## BiCl2F (P4/mmm)
DFT-PBE results
remark: doubtful: the cell and its end members may not have kept one structure
ΔE_mix vs. Pm-3m BiF3 and Pm-3m BiCl3: -0.511 meV atom⁻¹

## zinc-blende AlN
DFT-PBE results
heat of formation: -1.4 eV atom⁻¹
experiment: AlN (P63mc): formation enthalpy = -318 kJ/mol (298.15 K)

## (110) zinc-blende SiC surface, 7.7-Å-thick slab passivated with hydrogen
PBE+D3(BJ) results
remark: doubtful: it includes the strain energy of another functional's geometry
surface formation energy with respect to the bulk and H2 molecules: 0.233 J m-2

## (100) AlTaO4 surface (C2/m), 5.8 Å slab
DFT (LDA) results
conduction band minimum below the vacuum level: 3.7 eV